compound, system, functional, remark, result
HfSiO₄ in the amorphous state, "reaction Si-O + H2O → Si-OH + H-O of one molecule with one Si-O bond, at one 1.61 Å bond picked as typical, with the attacked Si bonded to 4 O, and the leaving O to 1 Si and 2 Hf at angles of 96° and 159° to the bond, with the molecule beside it, before it reacts", r2SCAN+rVV10, a learned potential made the glass; other bonds change too, attacked-Si Bader charge 3.23 e; q_Bader(leaving O) -1.50 e; Bader effective charge of the O atom originating from the molecule -1.31 e; partial charge (Bader) on the transferred H 0.66 e
amorphous hydrogenated silicon nitride (SiN:H) with 20 atomic percent hydrogen (simulation cell Si₄₄N₆₂H₂₆), "reaction Si-H + CH3OH → Si-OCH3 + H2 of one molecule with one Si-H bond, at one 1.47 Å bond picked as typical, with the attacked Si bonded to H at 1.47, N at 1.69, N at 1.70 and N at 1.71 Å, and the leaving H to 1 Si, in the product", r2SCAN+rVV10, the glass is a bond-switching model, attacked-Si Bader charge 3.15 e; Bader effective charge of the O atom originating from the molecule -1.38 e
non-crystalline SiCN hydrogenated to 21 at.% H (cell formula Si₄₆N₃₂C₂₆H₂₈), "reaction Si-N + NH3 → Si-NH2 + H-N of one molecule with one Si-N bond, at one 1.81 Å bond picked as typical, with the attacked Si bonded to 3 N and 1 C, and the leaving N to 3 Si at angles of 113° and 121° to the bond, with the molecule beside it, before it reacts", r2SCAN+rVV10, the glass is a bond-switching model, attacked-Si Bader charge 3.02 e; q_Bader(leaving N) -2.29 e; Bader effective charge of the N atom originating from the molecule -1.24 e; partial charge (Bader) on the transferred H 0.40 e
porous OSG low-k dielectric (SiCOH) with Si:CH3 = 3:2 (represented by Si₂₇C₁₈O₄₅H₅₄), "reaction Si-O + H2 → Si-H + H-O of one molecule with one Si-O bond, at one 1.63 Å bond picked as typical, with the attacked Si bonded to 3 O and 1 C, and the leaving O to 2 Si at an angle of 133° to the bond, in the product", r2SCAN+rVV10, the glass is a bond-switching model, attacked-Si Bader charge 3.02 e; q_Bader(leaving O) -1.48 e; Bader charge on the attacking H atom of the molecule -0.67 e; partial charge (Bader) on the transferred H 0.66 e
organosilicate glass (SiCOH) with CH3/Si = 1 (Si₂₂C₂₂O₃₃H₆₆ model), "reaction Si-CH3 + NH3 → Si-NH2 + CH4 of one molecule with one Si-CH3 bond, at one 1.84 Å bond picked for a low transition state, with the attacked Si bonded to 3 O and 1 C, and the leaving C to 3 H and 1 Si at angles of 110°, 111° and 113° to the bond, in the product", r2SCAN+rVV10, the glass is a bond-switching model, attacked-Si Bader charge 3.23 e; Bader effective charge of the N atom originating from the molecule -1.63 e
"SiBCN (amorphous, 8 at% H, model formula Si₂₈B₂₄N₅₄C₈H₁₀)", "reaction Si-N + H2 → Si-H + H-N of one molecule with one Si-N bond, at one 1.75 Å bond picked as typical, with the attacked Si bonded to 4 N, and the leaving N to 1 B and 2 Si at angles of 109° and 129° to the bond, at the transition state", r2SCAN+rVV10, the glass is a bond-switching model; the attacked bond doesn't fully break, attacked-Si Bader charge 3.07 e; q_Bader(leaving N) -2.08 e; Bader charge on the attacking H atom of the molecule -0.48 e; partial charge (Bader) on the transferred H 0.36 e
organosilicate glass (SiCOH) with CH2 as a quarter of its bridges (modelled as Si32C16O48H32), "reaction Si-C + HCl → Si-Cl + H-C of one molecule with one Si-C bond, at one 1.87 Å bond picked for a low transition state, with the attacked Si bonded to 2 O and 2 C, and the leaving C to 2 H and 2 Si at angles of 109°, 110° and 111° to the bond, at the transition state", r2SCAN+rVV10, the glass is a bond-switching model, attacked-Si Bader charge 2.97 e; q_Bader(leaving C) -0.94 e; Bader effective charge of the Cl atom originating from the molecule -0.76 e; partial charge (Bader) on the transferred H 0.02 e
BPSG oxide with atomic ratios B/Si = 3/14 and P/Si = 2/14 (simulation cell Si₂₈B₆P₄O₇₅), "reaction Si-O + H2O → Si-OH + H-O of one molecule with one Si-O bond, at one 1.61 Å bond picked as typical, with the attacked Si bonded to 4 O, and the leaving O to 2 Si at an angle of 144° to the bond, before the molecule comes", r2SCAN+rVV10, the glass is a bond-switching model, attacked-Si Bader charge 3.27 e; q_Bader(leaving O) -1.63 e
fluorosilicate glass (SiOF) with 7% F (modelled as Si36F8O68), "reaction Si-F + H2O → Si-OH + HF of one molecule with one Si-F bond, at one 1.58 Å bond picked for a low transition state, with the attacked Si bonded to 1 F and 3 O, and the leaving F to 1 Si, in the product", r2SCAN+rVV10, the glass is a bond-switching model, attacked-Si Bader charge 3.26 e; Bader effective charge of the O atom originating from the molecule -1.47 e
"SiOCN (amorphous, 11 at% H, model formula Si₄₀O₄₀N₁₈C₁₀H₁₄)", "reaction Si-C + HF → Si-F + H-C of one molecule with one Si-C bond, at one 1.86 Å bond picked as typical, with the attacked Si bonded to 2 O, 1 N and 1 C, and the leaving C to 2 H and 2 Si at angles of 109°, 110° and 112° to the bond, with the molecule beside it, before it reacts", r2SCAN+rVV10, the glass is a bond-switching model, attacked-Si Bader charge 3.12 e; q_Bader(leaving C) -1.48 e; Bader effective charge of the F atom originating from the molecule -0.78 e; partial charge (Bader) on the transferred H 0.75 e
non-crystalline SiCN hydrogenated to 39 at.% H (cell formula Si₃₆N₂₂C₂₈H₅₄), "reaction Si-H + H2S → Si-SH + H2 of one molecule with one Si-H bond, at one 1.49 Å bond picked for a low transition state, with the attacked Si bonded to 1 H, 2 N and 1 C, and the leaving H to 1 Si, with the molecule beside it, before it reacts", r2SCAN+rVV10, the glass is a bond-switching model, attacked-Si Bader charge 2.89 e; q_Bader(leaving H) -0.69 e; Bader effective charge of the S atom originating from the molecule 0.03 e; partial charge (Bader) on the transferred H -0.02 e
"hydrogenated amorphous silicon, with 10% H (modelled as H12Si108)", "reaction Si-Si + NH3 → Si-NH2 + H-Si of one molecule with one Si-Si bond, at one 2.45 Å bond picked for a low product, with the attacked Si bonded to 1 H and 3 Si, and the leaving Si to 4 Si at angles of 109°, 119° and 122° to the bond, in the product", r2SCAN+rVV10, a learned potential made the glass, attacked-Si Bader charge 1.57 e; q_Bader(leaving Si) 0.63 e; Bader effective charge of the N atom originating from the molecule -1.62 e; partial charge (Bader) on the transferred H -0.64 e
a-SiC:H with 42 at.% H (modeled as Si₄₀C₄₄H₆₀), "reaction Si-Si + HCl → Si-Cl + H-Si of one molecule with one Si-Si bond, at one 2.28 Å bond picked for a low transition state, with the attacked Si bonded to 2 C and 2 Si, and the leaving Si to 3 C and 1 Si at angles of 103°, 112° and 117° to the bond, before the molecule comes", r2SCAN+rVV10, the glass is a bond-switching model, attacked-Si Bader charge 1.65 e; q_Bader(leaving Si) 1.74 e
"amorphous SiO₂ (OH/Si = 1/6, modeled as Si₃₆O₇₅H₆)", "reaction Si-OH + NH3 → Si-NH2 + H2O of one molecule with one Si-OH bond, at one 1.61 Å bond picked for a low transition state, with the attacked Si bonded to 4 O, and the leaving O to 1 H and 1 Si at an angle of 131° to the bond, in the product", r2SCAN+rVV10, the glass is a bond-switching model, attacked-Si Bader charge 3.22 e; Bader effective charge of the N atom originating from the molecule -1.64 e
silicon-rich hydrogenated amorphous silicon nitride (SiN:H) with 13% H (modelled as Si52N56H16), "reaction Si-N + H2 → Si-H + H-N of one molecule with one Si-N bond, at one 1.75 Å bond picked as typical, with the attacked Si bonded to 4 N, and the leaving N to 3 Si at angles of 125° and 127° to the bond, at the transition state", r2SCAN+rVV10, the glass is a bond-switching model; other bonds change too; the highest of 2 saddles; a higher saddle may lie on the way, attacked-Si Bader charge 3.08 e; q_Bader(leaving N) -2.13 e; Bader charge on the attacking H atom of the molecule -0.56 e; partial charge (Bader) on the transferred H 0.39 e
ZrSiO₄ in the amorphous state, "reaction Si-O + H2O → Si-OH + H-O of one molecule with one Si-O bond, at one 1.64 Å bond picked for a low transition state, with the attacked Si bonded to 4 O, and the leaving O to 1 Si and 2 Zr at angles of 100° and 137° to the bond, with the molecule beside it, before it reacts", r2SCAN+rVV10, a learned potential made the glass; other bonds change too, attacked-Si Bader charge 3.21 e; q_Bader(leaving O) -1.50 e; Bader effective charge of the O atom originating from the molecule -1.34 e; partial charge (Bader) on the transferred H 0.67 e
amorphous SiO2, "reaction Si-O + HCl → Si-Cl + H-O of one molecule with one Si-O bond, at one 1.61 Å bond picked as typical, with the attacked Si bonded to 4 O, and the leaving O to 2 Si at an angle of 158° to the bond, with the molecule beside it, before it reacts", r2SCAN+rVV10, a learned potential made the glass, attacked-Si Bader charge 3.27 e; q_Bader(leaving O) -1.64 e; Bader effective charge of the Cl atom originating from the molecule -0.34 e; partial charge (Bader) on the transferred H 0.34 e
"a-SiOC (9 at.% C, H-free, Si₄₂C₁₀O₆₄ supercell)", "reaction Si-C + H2O → Si-OH + H-C of one molecule with one Si-C bond, at one 1.87 Å bond picked as typical, with the attacked Si bonded to 2 O and 2 C, and the leaving C to 4 Si at angles of 101°, 105° and 127° to the bond, with the molecule beside it, before it reacts", r2SCAN+rVV10, the glass is a bond-switching model, attacked-Si Bader charge 3.01 e; q_Bader(leaving C) -2.78 e; Bader effective charge of the O atom originating from the molecule -1.30 e; partial charge (Bader) on the transferred H 0.64 e
Si₄O₅N₂ in the amorphous state, "reaction Si-O + NH3 → Si-NH2 + H-O of one molecule with one Si-O bond, at one 1.67 Å bond picked for a low transition state and for a low product, with the attacked Si bonded to 3 O and 1 N, and the leaving O to 2 Si at an angle of 91° to the bond, at the transition state", r2SCAN+rVV10, a learned potential made the glass; the highest of 2 saddles, attacked-Si Bader charge 3.20 e; q_Bader(leaving O) -1.49 e; Bader effective charge of the N atom originating from the molecule -1.57 e; partial charge (Bader) on the transferred H 0.55 e
CaMgSi₂O₆ in the amorphous state, "reaction Si-O + H2O → Si-OH + H-O of one molecule with one Si-O bond, at one 1.62 Å bond picked as typical, with the attacked Si bonded to 4 O, and the leaving O to 1 Si and 2 Ca at angles of 94° and 108° to the bond, before the molecule comes", r2SCAN+rVV10, a learned potential made the glass, attacked-Si Bader charge 3.20 e; q_Bader(leaving O) -1.56 e
OSG (SiCOH) with one methyl group per three Si atoms (modeled as Si₃₀C₁₀O₅₅H₃₀), "reaction Si-O + H2 → Si-H + H-O of one molecule with one Si-O bond, at one 1.62 Å bond picked for a low transition state, with the attacked Si bonded to 4 O, and the leaving O to 2 Si at an angle of 122° to the bond, at the transition state", r2SCAN+rVV10, the glass is a bond-switching model, attacked-Si Bader charge 3.21 e; q_Bader(leaving O) -1.53 e; Bader charge on the attacking H atom of the molecule -0.53 e; partial charge (Bader) on the transferred H 0.48 e
"a-SiOₓ (x = 1.75, Si₄₀O₇₀ model)", "reaction Si-O + NH3 → Si-NH2 + H-O of one molecule with one Si-O bond, at one 1.63 Å bond picked as typical, with the attacked Si bonded to 3 O and 1 Si, and the leaving O to 2 Si at an angle of 147° to the bond, with the molecule beside it, before it reacts", r2SCAN+rVV10, the glass is a bond-switching model; other bonds change too, attacked-Si Bader charge 2.30 e; q_Bader(leaving O) -1.64 e; Bader effective charge of the N atom originating from the molecule -1.37 e; partial charge (Bader) on the transferred H 0.46 e
MgSiO₃ in the amorphous state, "reaction Si-O + HF → Si-F + H-O of one molecule with one Si-O bond, at one 1.64 Å bond picked for a low transition state, with the attacked Si bonded to 4 O, and the leaving O to 1 Si and 2 Mg at angles of 125° and 141° to the bond, before the molecule comes", r2SCAN+rVV10, a learned potential made the glass, attacked-Si Bader charge 3.22 e; q_Bader(leaving O) -1.64 e
amorphous Hf2Si2O5N2, "reaction Si-N + H2O → Si-OH + H-N of one molecule with one Si-N bond, at one 1.78 Å bond picked for a low transition state and for a low product, with the attacked Si bonded to 3 O and 1 N, and the leaving N to 3 Si at angles of 116° and 120° to the bond, with the molecule beside it, before it reacts", r2SCAN+rVV10, a learned potential made the glass, attacked-Si Bader charge 3.23 e; q_Bader(leaving N) -2.28 e; Bader effective charge of the O atom originating from the molecule -1.41 e; partial charge (Bader) on the transferred H 0.66 e